At the TASK on r2SCAN geometries level, ZnO (space group P63mc) doped with 2.6×10²¹ cm⁻³ H (6.25% of the O sublattice) (periodic dopant array, charge state q = 0, cell fixed to the undoped r2SCAN lattice, local symmetry 3m, no SOC) (remark: the same calculation in HSE06 missed its lab check; another form is close in energy, and other methods may prefer it; the Fermi level is uncertain) shows an εF − εv of 3.437 eV and an increase in the optical gap ΔEg,opt of 1.606 eV.
According to HSE06 on r2SCAN geometries, ZnO (space group P63mc) doped with 1.2×10²¹ cm⁻³ Ga (2.78% of the Zn sublattice) (neutral dopants in a periodic supercell, undoped r2SCAN lattice parameters, without SOC) (remark: this method missed its lab check) has an εF − εv of 3.549 eV, an increase in the optical gap ΔEg,opt of 1.180 eV, a conduction-electron optical mass m_opt of 0.436 mₑ and an intraband plasma frequency of 1.93 eV.
According to r²SCAN, β-Ga2O3 (space group C2/m) doped with 9.5×10²⁰ cm⁻³ Ge substituting for 2.5% of the Ga (periodic neutral impurity centers of C1h symmetry, 4 O in the first coordination shell, pristine r2SCAN lattice vectors, non-SOC calculation) (remark: the same calculation in HSE06 missed its lab check; another form is close in energy, and other methods may prefer it) has an εF − εv of 3.926 eV, an increase in the optical gap ΔEg,opt of 0.968 eV, a conduction-electron optical mass m_opt of 0.427 mₑ and an intraband plasma frequency of 1.75 eV.
At the TASK on r2SCAN geometries level, In2O3 (cubic, Ia-3) with a substitutional Ge content of 9.5×10²⁰/cm³ (3.12% of In lattice sites) (periodic supercell, dopant charge state q = 0, site next to 6 O, undoped r2SCAN cell parameters, site point group -3, SOC not included) (remark: the same calculation in HSE06 missed its lab check; another form is close in energy, and other methods may prefer it) shows an εF − εv of 3.641 eV, an increase in the optical gap ΔEg,opt of 0.986 eV, a conduction-electron optical mass m_opt of 0.398 mₑ and an intraband plasma frequency of 1.82 eV.
At the LAK on r2SCAN geometries level, GaAs (space group F-43m) doped with 3.4×10²⁰ cm⁻³ Te occupying 1.56% of the As sublattice (neutral dopants in a periodic supercell, undoped r2SCAN lattice parameters, without SOC) (remark: the same calculation in HSE06 missed its lab check; the sampled k-points may miss some valleys) shows an εF − εv of 1.891 eV, an increase in the optical gap ΔEg,opt of 0.520 eV, a conduction-electron optical mass m_opt of 0.191 mₑ and an intraband plasma frequency of 1.57 eV.
According to LAK on r2SCAN geometries, the R3m phase of InGaZnO4 with antimony impurities occupying 6.25% of the zinc lattice sites (7.7×10²⁰ per cm³) (gallium and zinc occupying different crystal layers, neutral dopant superlattice, r2SCAN cell parameters of the undoped host, site symmetry m (Cs), SOC excluded) (remark: the same calculation in HSE06 missed its lab check; the Fermi level is uncertain) has an εF − εv of 3.092 eV and an increase in the optical gap ΔEg,opt of 1.122 eV.
According to LAK on r2SCAN geometries, Si-doped In2O3 (Ia-3, 6.25% of In sites substituted, 1.9×10²¹ cm⁻³) (periodic supercell, dopant charge state q = 0, site next to 6 O, undoped r2SCAN cell parameters, site point group -3, SOC not included) (remark: the same calculation in HSE06 missed its lab check; another form is close in energy, and other methods may prefer it) has an εF − εv of 3.423 eV, an increase in the optical gap ΔEg,opt of 1.533 eV, a conduction-electron optical mass m_opt of 0.478 mₑ and an intraband plasma frequency of 2.35 eV.
At the HSE06 on r2SCAN geometries level, Te-doped 3C-SiC (F-43m) with 6.25% of the Si sites substituted (3.0×10²¹ cm⁻³) (neutral dopants in a periodic supercell, undoped r2SCAN lattice parameters, without SOC) (remark: this method missed its lab check; the Fermi level is uncertain) shows an εF − εv of 3.365 eV.
According to TASK on r2SCAN geometries, monoclinic β-Ga2O3 (C2/m) with 2.78% of the O atoms replaced by Br (1.6×10²¹ cm⁻³) (periodic array of neutral dopants, site beside 3 Ga (1 of them tetrahedral), at the undoped r2SCAN lattice, no spin-orbit coupling) (remark: the same calculation in HSE06 missed its lab check; forms that distort the whole host were lower) has an εF − εv of 5.194 eV, an increase in the optical gap ΔEg,opt of 1.151 eV, a conduction-electron optical mass m_opt of 0.497 mₑ and an intraband plasma frequency of 2.10 eV.
At the LAK on r2SCAN geometries level, GaAs (F-43m) with Ge on 1.56% of the Ga sites (3.4×10²⁰ cm⁻³) (periodic array of neutral dopants, at the undoped r2SCAN lattice, no spin-orbit coupling) (remark: the same calculation in HSE06 missed its lab check; the Fermi level is uncertain; the sampled k-points may miss some valleys) shows an εF − εv of 1.865 eV and an increase in the optical gap ΔEg,opt of 0.495 eV.
At the TASK on r2SCAN geometries level, InP (space group F-43m) doped with 6.1×10²⁰ cm⁻³ Si occupying 3.12% of the In sublattice (non-SOC calculation, ordered array of charge-neutral dopants, undoped r2SCAN+rVV10 cell parameters) (remark: the same calculation in HSE06 missed its lab check; the band is ill-defined at some k-points; the Fermi level is uncertain; the sampled k-points may miss some valleys) shows an εF − εv of 2.481 eV and an increase in the optical gap ΔEg,opt of 0.743 eV.
According to LAK on r2SCAN geometries, Bi-doped Si3Ge (P-4m2, 0.694% of Si sites substituted, 2.5×10²⁰ cm⁻³) (ordered alloy, periodic array of neutral dopants, site beside 2 Si and 2 Ge, at the undoped r2SCAN lattice, site symmetry mm2, no spin-orbit coupling) (remark: the same calculation in HSE06 missed its lab check; another form is close in energy, and other methods may prefer it; the sampled k-points may miss some valleys) has an εF − εv of 1.134 eV, a conduction-electron optical mass m_opt of 0.462 mₑ and an intraband plasma frequency of 0.866 eV.
At the TASK on r2SCAN geometries level, GaN (P63mc) with Si on 1.39% of the Ga sites (6.1×10²⁰ cm⁻³) (periodic array of neutral dopants, at the undoped r2SCAN lattice, no spin-orbit coupling) (remark: the same calculation in HSE06 missed its lab check) shows an εF − εv of 3.910 eV, an increase in the optical gap ΔEg,opt of 1.055 eV, a conduction-electron optical mass m_opt of 0.363 mₑ and an intraband plasma frequency of 1.52 eV.
According to LAK on r2SCAN geometries, InGaZnO4 in the R3m structure with 11.1% Zr occupancy of the In positions (dopant density 1.4×10²¹ cm⁻³) (Ga and Zn on separate crystal planes, periodically arranged neutral dopants, cell fixed to the undoped r2SCAN one, spin-orbit interaction omitted) (remark: the same calculation in HSE06 missed its lab check) has an εF − εv of 3.316 eV, an increase in the optical gap ΔEg,opt of 1.349 eV, a conduction-electron optical mass m_opt of 0.482 mₑ and an intraband plasma frequency of 1.97 eV.
At the LAK on r2SCAN geometries level, InAs (space group F-43m) doped with 5.6×10²⁰ cm⁻³ Sn occupying 3.12% of the In sublattice (non-SOC calculation, ordered array of charge-neutral dopants, undoped r2SCAN+rVV10 cell parameters) (remark: the same calculation in HSE06 missed its lab check; the Fermi level is uncertain; the sampled k-points may miss some valleys) shows an εF − εv of 1.697 eV and an increase in the optical gap ΔEg,opt of 1.217 eV.
According to LAK on r2SCAN geometries, F-doped SnO2 (P42/mnm, 3.12% of O sites substituted, 1.7×10²¹ cm⁻³) (neutral dopants in a periodic supercell, undoped r2SCAN lattice parameters, without SOC) (remark: the same calculation in HSE06 missed its lab check) has an εF − εv of 3.622 eV, an increase in the optical gap ΔEg,opt of 1.670 eV, a conduction-electron optical mass m_opt of 0.458 mₑ and an intraband plasma frequency of 2.28 eV.